First-principles data

compound	symmetry	case	functional	surface energy [J m-2]
Sr(OH)Cl	P63mc	(20-21) surface	r2SCAN+rVV10	0.6
CeAg2Si2	I4/mmm	(110) surface	r²SCAN	1.4